{"formula": "Cu₂MgSiSe₂S₂", "sg": "C2", "case": "(001) surface plane, terminated by a half-occupied layer of Mg, with Se beneath", "xc": "r2SCAN", "Mg surface-atom displacement along the outward normal, referenced to the slab center [Å]": -1.15}
{"formula": "Cs₂Al₂O(PO₄)₂", "sg": "P-1", "case": "(001) surface plane, O-terminated, with Cs beneath", "xc": "r2SCAN", "O surface-atom displacement along the outward normal, referenced to the slab center [Å]": -0.04}
{"formula": "HfTe₃", "sg": "P2₁/m", "case": "(001) surface plane, terminated by 2 Te, with Hf beneath", "xc": "r2SCAN+rVV10", "Te surface-atom displacement along the outward normal, referenced to the slab center [Å]": 0.00}
{"formula": "Fe(BF₄)₂", "sg": "C2/m", "case": "(110) surface plane, F-terminated, with F and B beneath", "xc": "r2SCAN+U+rVV10", "F surface-atom displacement along the outward normal, referenced to the slab center [Å]": -0.01}
{"formula": "Bi₂B₈O₁₅", "sg": "P-1", "case": "(001) surface plane, O-terminated, with BiB₂O₃ beneath", "xc": "r2SCAN", "O surface-atom displacement along the outward normal, referenced to the slab center [Å]": -0.23}
{"formula": "Ca₂SnGe₂", "sg": "P4/mbm", "case": "(110) surface plane, terminated by a half-occupied layer of Sn, with Ca beneath", "xc": "r2SCAN", "Sn surface-atom displacement along the outward normal, referenced to the slab center [Å]": -0.40}
{"formula": "Sc3AgZn2", "sg": "P4/mmm", "case": "(100) surface, ending in half a plane of AgZn2 over 3 Sc", "xc": "r2SCAN", "Ag surface-atom displacement along the outward normal, referenced to the slab center [Å]": -0.01, "Zn surface-atom displacement along the outward normal, referenced to the slab center [Å]": -0.07}
{"formula": "LiMnVF6", "sg": "P42nm", "case": "(110) surface, ending in F over 2 F", "xc": "r2SCAN+U", "F surface-atom displacement along the outward normal, referenced to the slab center [Å]": -0.10}
{"formula": "YNi₂B₂C", "sg": "I4/mmm", "case": "(112) surface plane, B-terminated, with YNi₂C beneath", "xc": "r2SCAN", "B surface-atom displacement along the outward normal, referenced to the slab center [Å]": -0.19}
{"formula": "ZrNi2Si2", "sg": "I4/mmm", "case": "(001) surface, ending in half a plane of Zr over Si", "xc": "r2SCAN", "Zr surface-atom displacement along the outward normal, referenced to the slab center [Å]": -0.40}
{"formula": "wurtzite AlP", "sg": "P6₃mc", "case": "(11-20) surface plane, AlP-terminated, with AlP beneath", "xc": "r2SCAN", "Al surface-atom displacement along the outward normal, referenced to the slab center [Å]": -0.44, "P surface-atom displacement along the outward normal, referenced to the slab center [Å]": 0.15}
{"formula": "BaLa₂PtO₅", "sg": "P4/mbm", "case": "(101) surface plane, La-terminated, with 2 O beneath", "xc": "r2SCAN", "La surface-atom displacement along the outward normal, referenced to the slab center [Å]": -0.18}
{"formula": "La₂NiBi", "sg": "Pnma", "case": "(101) surface plane, Bi-terminated, with La beneath", "xc": "r2SCAN+rVV10", "Bi surface-atom displacement along the outward normal, referenced to the slab center [Å]": -0.12}
{"formula": "orthorhombic perovskite ScAlO₃", "case": "(001) surface plane, terminated by 2 O, with O beneath", "xc": "r2SCAN", "O surface-atom displacement along the outward normal, referenced to the slab center [Å]": -0.13}
{"formula": "MgNb2O4", "sg": "Pbcm", "case": "(110) surface, ending in 2 Nb over 3 O", "xc": "r2SCAN", "Nb surface-atom displacement along the outward normal, referenced to the slab center [Å]": 0.12}
{"formula": "AuTe₂Cl", "sg": "Cmcm", "case": "(010) surface plane, Cl-terminated, with 2 Te beneath", "xc": "r2SCAN+rVV10", "Cl surface-atom displacement along the outward normal, referenced to the slab center [Å]": -0.16}